Computed values

Compound & Symmetry & Theory & Result \\
\hline
ScPt2Ag & P4/mmm, no. 123 & HSE06 & calculated band gap 0.00 eV \\
Pd8Sn3 & C2/m, no. 12 & HSE06 & volume 16.2 Å³/atom \\